First-principles data

When Mg$_3$AgZn$_8$ (P3m1) is calculated with r²SCAN, the principal EFG component V$_{zz}$ at the Ag site is 1.88 ×10²¹ V/m² and the EFG asymmetry parameter η at the Ag site is 0.00.
When ZrSeCl (Pmmn) is calculated with r2SCAN+rVV10, the unscreened intraband plasma energy is 3.89 eV, the minimum unscreened ħω_p over polarizations is 0.86 eV, the ħω of the lowest plasmon is 2.17 eV, the above-plasmon transparency window width is 0.14 eV, the solar energy absorption of an opaque layer is 59 % and the VLT (10 nm film) is 78 %.
When VPd$_2$Pt$_3$ (P2$_1$/m) is calculated with r²SCAN, the D(E$_F$) with spin-orbit interaction is 0.90 per eV per atom.
We ran r²SCAN on CrPtGa (Cm) and found that its elastic stiffness constant C$_{11}$ is 190 GPa, its elastic stiffness constant C$_{12}$ is 137 GPa, its elastic stiffness constant C$_{13}$ is 90.6 GPa, its elastic stiffness constant C$_{22}$ is 229 GPa, its elastic stiffness constant C$_{23}$ is 128 GPa and its elastic stiffness constant C$_{33}$ is 235 GPa.